GdKS$_{2}$ (No. 166)
functional: r2SCAN
ΔE$_{f}$: -2.15 eV/atom

Ba$_{2}$Lu$_{2}$O$_{5}$ (No. 12)
functional: LDA
remark: doubtful: it includes the strain energy of another functional's geometry
ΔE$_{f}$: -3.33 eV/atom

P$_{2}$O$_{5}$ (No. 15)
functional: PBEsol
ΔE$_{f}$: -1.94 eV/atom
experimental value: P4O10 (hexagonal, R3c): formation enthalpy -2984 kJ/mol (298 K)

FeCu$_{8}$ (No. 139)
functional: PBEsol
ΔE$_{f}$: 0.09 eV/atom

CaZn$_{5}$O$_{6}$ (No. 156)
functional: PBEsol
ΔE$_{f}$: -1.66 eV/atom

Ni$_{12}$AlSi$_{3}$ (No. 123)
functional: SevenNet-0 (machine-learned potential)
ΔE$_{f}$: -0.45 eV/atom

ordered Zr$_{0.5}$Ti$_{1.5}$Pd$_{2}$InSb (No. 5)
functional: HSE06
ΔE$_{f}$: -0.72 eV/atom

Nb$_{2}$Mn$_{3}$Al (No. 123)
functional: PET-OMat-S (machine-learned potential)
ΔE$_{f}$: -0.17 eV/atom